bare Si0.5Ge0.5(100), with buckled dimers (p(2×2)), surface Si atom (bonded to Si and 2 Ge, and to Cl and Ti of the adsorbate; 0.7 Å below the adsorbate-free surface's top heavy atom) beside reacted TiCl4 (split into Cl3Ti (on Ge and Si) and Cl (on Si)), coverage 0.82 per nm²; r2SCAN+rVV10 (remark: one random arrangement of the alloy; other products may be lower); bond distance R(Si–Si): 2.31 angstrom; smallest bond length d(Si–Ge): 2.41 angstrom; longest Si–Ge bond length: 2.52 angstrom; distance from surface Si to the bonded Cl atom of the adsorbate: 2.22 angstrom; distance from surface Si to the bonded Ti atom of the adsorbate: 2.95 angstrom